compound & space group & system & theory & remark & A_iso(¹⁷⁷Hf) [MHz] & dipolar ¹⁷⁷Hf hyperfine coupling constant T (A∥ = a_iso + 2T) [MHz] \\
\hline
baddeleyite-type hafnium dioxide & - & Si(Hf)–Cuᵢ pair, charge +2, spin 1/2, about C1 symmetry, nucleus: Hf with 7 O at 2.08 to 2.21 Å and 1 Cu at 2.74 Å, 2.74 Å from the atom with the most spin & PBEsol on HSE06 geometries & hardly checked against measurements for such a metal; the isotropic part lacks core polarization & -4.21 & -0.16 \\
hafnium zirconate (HfZrO₄) & Pc, #7 & C(O)–N(O) pair, polar orthorhombic phase, Hf and Zr in alternate (001) planes, charge 0, spin 1/2, on the O site with 2 Hf and 2 Zr at a mean 2.19 Å and the O site with 2 Hf and 2 Zr at a mean 2.19 Å, about C1 symmetry, nucleus: Hf with 6 O at 2.03 to 2.39 Å and 1 C at 2.60 Å, 2.6 Å from the atom with the most spin & DD-PBE0 on HSE06 geometries & the isotropic part lacks core polarization & 33.1 & 6.20 \\
hafnium orthosilicate (HfSiO₄) & I4₁/amd, #141 & P(Si)–Va(Hf) pair, charge 0, spin 1/2, about C1 symmetry, nucleus: Hf with 8 O at 2.10 to 2.27 Å, 4.55 Å from the atom with the most spin & DD-PBE0 on HSE06 geometries & this charge is never the stable one; the isotropic part lacks core polarization & -1.41 & -0.05 \\